Pd<sub>2</sub>SnGe in Pmn2<sub>1</sub>, #31 was studied in LDA, where its density of states within about 0.2 eV of the Fermi level equals 0.229 states/eV per atom.

Within r2SCAN, In<sub>8</sub>Ga<sub>4</sub>PNSb<sub>10</sub> in P3m1, #156 is found to have a volume of 31 Å³/atom.

The (110) surface of Heusler Co2MnSi in Fm-3m (5.9 Å film) was studied in PBEsol, where its work function equals 4.8 eV.

Within PBEsol, ZrSn<sub>3</sub>C<sub>4</sub> in P-43m, #215 is found to have a bulk modulus of 137 GPa.

Within PBEsol, the Al<sub>3</sub>N<sub>2</sub>As(11-20) surface in P3m1, #156 (t<sub>film</sub> = 9.8 Å) is found to have a mean distance to the nearest neighbour of 1.968 Å, a distance between the film's outermost nuclei of 10.16 Å and a shortest distance between two atoms of 1.807 Å.

Within r2SCAN, a Se dopant on a Te site in zinc-blende ZnTe (1/16 substitution) (remark: doubtful: it includes the strain energy of another functional's geometry) is found to have a substitution energy of -0.4 eV.

the CaMgC<sub>2</sub>N<sub>4</sub>(010) surface in C2/m, #12 (t<sub>film</sub> = 3.4 Å) was studied in PBEsol, where its ionization potential equals 5.7 eV.

Within rev-vdW-DF2, WMoSTe<sub>3</sub> in P-3m1, #164 is found to have a lattice constant a of 3.441 Å and a lattice constant c of 27.38 Å.

The (11-20) surface of Ga4AlSb5 in R3m (4.4 Å film) was studied in PBE, where its ionization potential equals 4.9 eV.

Within PBEsol, PbSn<sub>2</sub>O<sub>3</sub> in P2<sub>1</sub>/m, #11 is found to have a lattice constant a of 6.216 Å, a lattice constant b of 3.907 Å, a lattice constant c of 9.038 Å, a density of 7.492 g/cm³, a mean distance to the nearest neighbour of 2.199 Å and a β of the conventional cell of 95.77 °.

Within SevenNet-l3i5+D3(BJ) (machine-learned potential), a neutral Zn vacancy in InScZnO4 in R3m (28-atom cell, from the pure elements) is found to have a formation energy of 5.4 eV.

Mn<sub>2</sub>NbVO<sub>7</sub> in Cm, #8 was studied in PBEsol, where its volume equals 13 Å³/atom.